DFT results

Formula; Space group; Theory; Result
MgAu3In5; C2/c, monoclinic; r2SCAN meta-GGA; "plasma frequency 5.92 eV; rms electron group velocity at EF 10.0 ×10⁵ m/s; ρ0λ product 14.9 ×10⁻¹⁶ Ω m²; min. plasma freq. 5.81 eV; ωp,max 6.14 eV; electrical resistivity times electron mean free path (ρ·λ) for transport along the best axis 14.3 ×10⁻¹⁶ Ω m²"
Y12Ni5In; Immm, orthorhombic; r2SCAN meta-GGA; "CIE L* 78; a* 0.00; CIE 1976 b* coordinate 2; chroma C* 2"